Calculated properties

| Formula | Symmetry | System | Theory | Calculated energy band gap [eV] | experiment |
|---|---|---|---|---|---|
| IrCuZnGa | - | (100)-oriented film, approximately 10 Å thick | DFT-HSE06 | 0.00 | - |
| tetragonal indium antimonide | P4/nmm, tetragonal | - | OFR2 | 0.00 | InSb (zincblende, F-43m): band gap = 0.17 eV (300 K) |
| monoclinic IrRu8 | C2/m, monoclinic | - | v2-sregTM | 0.00 | - |
| monoclinic RbNaCdO2 | C2/c, monoclinic | - | DFT-HSE06 | 2.56 | - |
| tetragonal V2WSi2 | P4/mbm, tetragonal | (100) surface plane, 9.7 Å thick | DFT-PBEsol | 0.00 | - |
| calcium triphosphide | - | (110)-oriented film, ~11 Å thick, outermost P replaced by As | DFT-r2SCAN | 0.00 | - |
| hexagonal PdNiGe | P-62m, hexagonal | - | HSE12s | 0.00 | - |
| orthorhombic Ga2AlN2As | Imm2, orthorhombic | (100) surface plane, 5.1 Å thick | DFT-PBEsol | 0.00 | - |
| V6Ga2C | I4/mmm | (101) surface, 8.8 Å film | DFT-HSE06 | 0.00 | - |
| tetragonal ZrCuGe | P4/nmm, tetragonal | (001) surface plane, 13.3 Å thick | DFT-HSE06 | 0.00 | - |
| orthorhombic Sc3Se2S | Immm, orthorhombic | (001) surface plane, 11.4 Å thick | MS-B86bl | 0.00 | - |
| tetragonal ScZrSe | P4/nmm, tetragonal | (101) surface plane, 10.4 Å thick | WC | 0.00 | - |
| monoclinic CuAlSSe | Cc, monoclinic | (010) surface plane, 11.5 Å thick | DFT-HSE06 | 2.83 | - |
| Sc4Co2Au | R-3m | - | DFT-HSE06 | 0.00 | - |
| monoclinic Ni2Fe2CoPd2 | Pm, monoclinic | - | DFT-HSE06 | 0.00 | - |
| SrNi4Sn2 | - | (101)-oriented film, ~8 Å thick, outermost Ni replaced by Pd | DFT-PBEsol | 0.00 | - |